Within HSE06+D3, Cu2BeSnSe4 (I-4) is found to have a net spin moment of 0.0 Bohr magnetons per atom. monoclinic CsMgTl11 (C2/m, monoclinic) was studied in r²SCAN+rVV10, where its net spin moment equals 0.0 Bohr magnetons per atom. triclinic Zn7In8SnP8S8 (P1, triclinic) was studied in HSE06, where its net spin moment equals 0.0 Bohr magnetons per atom. InAl2N3 (P63mc) was studied in r2SCAN, where its net spin moment equals 0.0 Bohr magnetons per atom. cubic LaAl3 (lanthanum trialuminide) (Pm-3m, cubic) was studied in r2SCAN, where its net spin moment equals 0.0 Bohr magnetons per atom. tetragonal TiBe16Si15As32 (I-4, tetragonal) was studied in HSEsol, where its net spin moment equals 0.0 Bohr magnetons per atom. Within r²SCAN+rVV10, Ca16LuBi31O64 (Cm) is found to have a net spin moment of 0.0 Bohr magnetons per atom. niobium gallium carbide MAX phase was studied in r²SCAN+rVV10, where its net spin moment equals 0.0 Bohr magnetons per atom.